formula & space group & theory & phonon-limited resistivity at 300 K [μΩ cm] \\
\hline
SrAg3Ga2 & P6/mmm & r²SCAN & 31.7 \\